compound & case & theory & remark & nuclear quadrupole interaction constant C_Q(¹¹⁵In) [MHz] & quadrupolar asymmetry \\
\hline
InGaZnO$_{4}$ in the amorphous phase & In atom (with a share of the trapped electrons; neighbours O at 2.10, 2.17 and 2.22 Å; nearest metal Ga at 2.57 Å; 5.11 Å from the defect) at an O vacancy holding one H (charge -1; as H on metal; the missing O was bonded to 1 In, 1 Ga and 2 Zn; nearest metals Zn at 1.9 Å, Zn at 2.1 Å, In at 2.7 Å, Ga at 2.7 Å and Zn at 3.1 Å) & LAK on r²SCAN geometries & such values missed their lab check, which had only other elements; a learned potential made the glass; metals trap two of the electrons, and in HSE06 such forms are almost never as stable as charge +1 & -352 & 0.60 \\